First-principles data

Sr(H2SO4)(HSO4)2 (space group P-1) by HSE06 hybrid DFT → calculated minimum vertical gap between the valence and conduction bands 8.13 eV, calculated band gap including spin-orbit coupling 8.09 eV
Sc2ZrPd5 (space group Pbam) by r2SCAN meta-GGA → Sc 3d orbital occupancy per atom 1.7, centre of gravity of the occupied Sc 3d states with respect to the Fermi energy -2.63 eV, Zr 4d orbital occupancy per atom 2.9, centre of gravity of the occupied Zr 4d states with respect to the Fermi energy -2.81 eV, Pd 4d orbital occupancy per atom 9.3, centre of gravity of the occupied Pd 4d states with respect to the Fermi energy -3.52 eV
Nb12WAl3 (space group Pmmm) by r2SCAN meta-GGA → R(450 nm) 58 %, R(550 nm) 62 %, R(633 nm) 63 %, R(650 nm) 64 %
NaLiNbCl6 (space group P-31c) by r2SCAN+rVV10 → μ_Nb 0.64 μB
Zr2RhGe (space group Pmc21) by r2SCAN meta-GGA → interband imaginary permittivity ε″ at 3 eV 16, interband imaginary permittivity ε″ at 5 eV 11
Ra(NH3)2(BH4)2 (space group Pnc2) by r2SCAN+rVV10 → hole DOS effective mass 9.5 m_0, valence band effective density of states Nv at room temperature 7.4e+20 cm^-3, energy offset between the first and second valence bands 0.00 eV
Ca3Pd8Ga (space group R3m) by r2SCAN meta-GGA → mean atoms-in-molecules (AIM) basin volume for Ca 13.3 Å3, mean atoms-in-molecules (AIM) basin volume for Pd 20.2 Å3, mean atoms-in-molecules (AIM) basin volume for Ga 18.8 Å3
MoTe2 (space group C2/m) by r2SCAN+rVV10 → ⟨q_Bader⟩(Mo) 0.65 e, ⟨q_Bader⟩(Te) -0.32 e
Ba4TeSeI2 (space group P2/m) by r2SCAN+rVV10 → real permittivity ε′ at 633 nm 0.90, absorptive part ε2 of the complex permittivity for 633 nm light 0.67
NbV2Ga (space group P4/mmm) by r2SCAN meta-GGA (remark: With all its spins parallel, the crystal lies 107 meV per spin above this order in r2SCAN, which is far less than in the model. So its spins don't follow the model, and none of these values can be relied on) → average vanadium spin moment with its induced spin polarisation included 1.69 μB
LaCuAu11 (space group C2/m) by r2SCAN meta-GGA → worst-axis ρ0λ 22.8 ×10⁻¹⁶ Ω m²
CuGaCl4 (space group P-42c) by r2SCAN meta-GGA → ⟨q_Bader⟩(Cu) 0.67 e, ⟨q_Bader⟩(Ga) 1.64 e, ⟨q_Bader⟩(Cl) -0.58 e
Zr6OS (space group R-3) by r2SCAN meta-GGA → real permittivity ε′ at 633 nm 4.6, absorptive part ε2 of the complex permittivity for 633 nm light 23
Ta5Al3B (space group P63/mcm) by r2SCAN meta-GGA → perceptual lightness L* 80, CIE a* -4, color parameter b* 5, C*ab 6
Rh3SBr7 (space group P3m1) by r2SCAN+rVV10 → ⟨q_Bader⟩(Rh) 0.68 e, ⟨q_Bader⟩(S) -0.21 e, ⟨q_Bader⟩(Br) -0.26 e
LaYSb (space group I4/mmm) by r2SCAN+rVV10 → La 5d orbital occupancy per atom 2.2, centre of gravity of the occupied La 5d states with respect to the Fermi energy -1.91 eV, La 4f orbital occupancy per atom 0.1, centre of gravity of the occupied La 4f states with respect to the Fermi energy -1.66 eV, Y 4d orbital occupancy per atom 2.1, centre of gravity of the occupied Y 4d states with respect to the Fermi energy -1.62 eV